[r2SCAN+rVV10] aluminum selenide (AlSe) in C2/m: electron effective mass = 0.48 m_e
[DFT-r2SCAN] indium tin oxide (In₂SnO₅) in Pnma: electron effective mass = 0.20 m_e
[r2SCAN+U] barium iron indium oxide (Ba₂FeInO₅) in Cmc2₁: electron effective mass = 0.91 m_e
[r2SCAN+U] Eu₂Mn(BO₃)₂ in C2/m: electron effective mass = 0.83 m_e
[DFT-r2SCAN] Al₄Si₂O₈(OH)F₃ in Pc: electron effective mass = 0.46 m_e
[DFT-r2SCAN] lutetium aluminum oxide (LuAlO₃) in I4/mcm: electron effective mass = 0.70 m_e
[DFT-r2SCAN] KCd₂Zn₂As₂P in R3̄m: electron effective mass = 0.09 m_e
[r2SCAN+rVV10] francium palladium hydride (Fr₂PdH₄) in P4₂/mnm: electron effective mass = 1.30 m_e
[DFT-r2SCAN] lithium calcium nitride (LiCaN) in Pnma: electron effective mass = 0.33 m_e
[DFT-r2SCAN] rubidium palladium hafnium sulfide (Rb₂Pd₃HfS₆) in Fmmm: electron effective mass = 0.89 m_e
[DFT-r2SCAN] silver copper selenide (AgCuSe) in Cm: electron effective mass = 0.29 m_e
[DFT-r2SCAN] LaAcO₂(O₂) in Cm: electron effective mass = 1.10 m_e